Calculations on the 10 non-hydroxyl O atoms (those within 4 Å of the defect) at interstitial H (charge +1; as a hydroxyl; nearest metals Zn at 2.4 Å, In at 2.8 Å, Zn at 2.8 Å, Zn at 2.8 Å and In at 2.9 Å) in indium zinc oxide (amorphous, 1 In per 5 Zn) with r²SCAN (remark: not checked against measurements; a learned potential made the glass; includes a lasting rearrangement of the glass; without the cell's charged background, about 0.2 eV higher per unit of positive charge) yield an average initial-state O 1s core-level binding energy shift relative to the same atoms in the defect-free structure of -0.04 eV.
Calculations on the 13 non-hydroxyl O atoms (those within 4 Å of the defect) at interstitial H (charge +1; as a hydroxyl; nearest metals Zn at 2.4 Å, Ga at 2.5 Å, In at 2.6 Å, In at 2.7 Å and In at 2.7 Å) in amorphous In-Ga-Zn-O (In:Ga:Zn = 2:1:1) with r²SCAN (remark: not checked against measurements; a learned potential made the glass; without the cell's charged background, about 0.2 eV higher per unit of positive charge) yield an average initial-state O 1s core-level binding energy shift relative to the same atoms in the defect-free structure of 0.07 eV.
Calculations on the 20 O atoms (those within 4 Å of the defect) at an O vacancy holding one H (charge +1; as H on metal; the missing O was bonded to 3 In and 1 Zn; nearest metals Zn at 1.6 Å, In at 2.1 Å, In at 2.6 Å, Zn at 3.0 Å and In at 3.0 Å) in amorphous In-Ga-Zn-O (In:Ga:Zn = 5:1:3) with r²SCAN (remark: not checked against measurements; a learned potential made the glass; without the cell's charged background, about 0.2 eV higher per unit of positive charge) yield an average initial-state O 1s core-level binding energy shift relative to the same atoms in the defect-free structure of 0.03 eV.
Calculations on the 11 O atoms (those within 4 Å of the defect) at an O vacancy (charge +2; the missing O was bonded to 3 Ga; nearest metals Ga at 1.8 Å, Ga at 2.2 Å, Ga at 2.4 Å, Ga at 2.4 Å and Ga at 3.2 Å) in amorphous Ga2O3 with r²SCAN (remark: not checked against measurements; a learned potential made the glass; includes a lasting rearrangement of the glass; without the cell's charged background, about 0.2 eV higher per unit of positive charge) yield an average initial-state O 1s core-level binding energy shift relative to the same atoms in the defect-free structure of 0.35 eV.
With r²SCAN, we obtain for the 12 O atoms (those within 4 Å of the defect) at an O vacancy (charge 0; the missing O was bonded to 4 In; nearest metals In at 1.9 Å, In at 2.1 Å, In at 2.2 Å, Ga at 3.3 Å and In at 3.6 Å) in indium gallium oxide (amorphous, 1 In per 2 Ga) (remark: not checked against measurements; a learned potential made the glass) an average initial-state O 1s core-level binding energy shift relative to the same atoms in the defect-free structure of -0.09 eV.
Calculations on the 12 non-hydroxyl O atoms (those within 4 Å of the defect) at interstitial H (charge -1; as a hydroxyl; nearest metals Ga at 2.4 Å, Zn at 2.5 Å, Ga at 2.8 Å, Ga at 2.9 Å and In at 3.0 Å) in amorphous In-Ga-Zn oxide (In:Ga:Zn = 4:2:3) with r²SCAN (remark: not checked against measurements; a learned potential made the glass; it may ionize in a larger cell; metals trap two of the electrons, and in HSE06 such forms are almost never as stable as charge +1; includes a lasting rearrangement of the glass; without the cell's charged background, about 0.2 eV higher per unit of positive charge) yield an average initial-state O 1s core-level binding energy shift relative to the same atoms in the defect-free structure of -0.07 eV.
With r²SCAN, we obtain for the 11 non-hydroxyl O atoms (those within 4 Å of the defect) at interstitial H (charge +1; as a hydroxyl; nearest metals Zn at 2.4 Å, Zn at 2.4 Å, Zn at 2.5 Å, Ga at 2.6 Å and Ga at 2.7 Å) in amorphous Ga-Zn oxide (Ga:Zn = 1:1) (remark: not checked against measurements; a learned potential made the glass; includes a lasting rearrangement of the glass; without the cell's charged background, about 0.2 eV higher per unit of positive charge) an average initial-state O 1s core-level binding energy shift relative to the same atoms in the defect-free structure of 0.06 eV.
With r²SCAN, we obtain for the 13 non-hydroxyl O atoms (those within 4 Å of the defect) at interstitial H (charge +1; as a hydroxyl; nearest metals Zn at 2.5 Å, Zn at 2.6 Å, Zn at 2.6 Å, Zn at 2.7 Å and Zn at 2.7 Å) in amorphous In-Zn oxide (In:Zn = 1:1) (remark: not checked against measurements; a learned potential made the glass; the structure isn't a minimum in HSE06; includes a lasting rearrangement of the glass; without the cell's charged background, about 0.2 eV higher per unit of positive charge) an average initial-state O 1s core-level binding energy shift relative to the same atoms in the defect-free structure of 0.05 eV.
Calculations on the 13 O atoms (those within 4 Å of the defect) at an O vacancy (charge +2; the missing O was bonded to 3 Ga; nearest metals Ga at 2.1 Å, Ga at 2.6 Å, Ga at 2.7 Å, Ga at 3.1 Å and Ga at 3.4 Å) in indium gallium oxide (amorphous, 1 In per 5 Ga) with r²SCAN (remark: not checked against measurements; a learned potential made the glass; includes a lasting rearrangement of the glass; without the cell's charged background, about 0.2 eV higher per unit of positive charge) yield an average initial-state O 1s core-level binding energy shift relative to the same atoms in the defect-free structure of 0.18 eV.
Calculations on the 96 O atoms in amorphous InGaZnO4 (cooled at 3 K/ps) (defect-free, quenched sample 5) with r²SCAN (remark: not checked against measurements; a learned potential made the glass) yield a mean O 1s core-level binding-energy shift in the initial-state approximation for the 7 sites coordinated by 2 Ga and 1 Zn, referenced to the mean of all O sites of -0.10 eV, a mean O 1s core-level binding-energy shift in the initial-state approximation for the 3 sites coordinated by 2 Ga and 2 Zn, referenced to the mean of all O sites of 0.21 eV, a mean O 1s core-level binding-energy shift in the initial-state approximation for the 3 sites coordinated by 1 Ga and 2 Zn, referenced to the mean of all O sites of -0.11 eV, a mean O 1s core-level binding-energy shift in the initial-state approximation for the 4 sites coordinated by 2 In and 1 Ga, referenced to the mean of all O sites of -0.17 eV, a mean initial-state O 1s BE of the 10 atoms with a first shell of 2 In, 1 Ga and 1 Zn minus that of all O atoms of -0.02 eV and a mean O 1s core-level binding-energy shift in the initial-state approximation for the 3 sites coordinated by 2 In and 1 Zn, referenced to the mean of all O sites of -0.62 eV.
Calculations on the 11 non-hydroxyl O atoms (those within 4 Å of the defect) at interstitial H (charge -1; as a hydroxyl; nearest metals In at 2.5 Å, In at 2.8 Å, In at 2.8 Å, In at 3.1 Å and In at 3.4 Å) in indium zinc oxide (amorphous, 2 In per 1 Zn) with r²SCAN (remark: not checked against measurements; a learned potential made the glass; metals trap two of the electrons, and in HSE06 such forms are almost never as stable as charge +1; includes a lasting rearrangement of the glass; without the cell's charged background, about 0.2 eV higher per unit of positive charge) yield an average initial-state O 1s core-level binding energy shift relative to the same atoms in the defect-free structure of -0.01 eV.
Calculations on the model's 18 O atoms bonded to two Si in the amorphous SiO2 on the channel's lower face in a stack of Al2O3/SiO2/Si(001) with PBEsol on HSE06 geometries (remark: atoms' shifts narrowly missed their lab check; one small model of the interface; includes this model's interface dipole) yield an avg. initial-state O 1s CLS w.r.t. the average BE within a-SiO2 on the upper channel face of -0.06 eV, a minimum initial-state O 1s BE shift vs. the mean BE inside a-SiO2 on the channel's top face of -0.51 eV and an O 1s initial-state CLS, maximum (ref. mean line inside a-SiO2 on top channel face) of 0.36 eV.
With r²SCAN, we obtain for the 20 non-hydroxyl O atoms (those within 4 Å of the defect) at an O vacancy holding two H (charge +2; as one H on metal and a hydroxyl; the missing O was bonded to 2 Ga and 1 Zn; nearest metals Ga at 1.8 Å, Ga at 1.9 Å, Zn at 2.3 Å, Zn at 2.7 Å and Zn at 3.6 Å) in gallium zinc oxide (amorphous, 1 Ga per 2 Zn) (remark: not checked against measurements; a learned potential made the glass; without the cell's charged background, about 0.2 eV higher per unit of positive charge) an average initial-state O 1s core-level binding energy shift relative to the same atoms in the defect-free structure of 0.28 eV.
Calculations on the 12 non-hydroxyl O atoms (those within 4 Å of the defect) at interstitial H (charge +1; as a hydroxyl; nearest metals Ga at 2.4 Å, In at 2.4 Å, Zn at 2.5 Å, Ga at 2.6 Å and Ga at 2.9 Å) in amorphous In-Ga-Zn oxide (In:Ga:Zn = 2:3:1) with r²SCAN (remark: not checked against measurements; a learned potential made the glass; without the cell's charged background, about 0.2 eV higher per unit of positive charge) yield an average initial-state O 1s core-level binding energy shift relative to the same atoms in the defect-free structure of 0.16 eV.
With r²SCAN, we obtain for the 12 non-hydroxyl O atoms (those within 4 Å of the defect) at interstitial H (charge -1; as a hydroxyl; nearest metals Zn at 2.2 Å, Zn at 2.4 Å, Zn at 2.4 Å, Zn at 2.4 Å and Zn at 2.4 Å) in indium zinc oxide (amorphous, 1 In per 3 Zn) (remark: not checked against measurements; a learned potential made the glass; it may ionize in a larger cell; metals trap two of the electrons, and in HSE06 such forms are almost never as stable as charge +1; without the cell's charged background, about 0.2 eV higher per unit of positive charge) an average initial-state O 1s core-level binding energy shift relative to the same atoms in the defect-free structure of -0.02 eV.
With r²SCAN, we obtain for the 11 O atoms (those within 4 Å of the defect) at an O vacancy (charge +2; the missing O was bonded to 4 In; nearest metals In at 1.8 Å, In at 2.2 Å, In at 2.2 Å, In at 2.8 Å and In at 3.6 Å) in amorphous In-Ga-Zn-O (In:Ga:Zn = 5:1:6) (remark: not checked against measurements; a learned potential made the glass; includes a lasting rearrangement of the glass; without the cell's charged background, about 0.2 eV higher per unit of positive charge) an average initial-state O 1s core-level binding energy shift relative to the same atoms in the defect-free structure of 0.15 eV.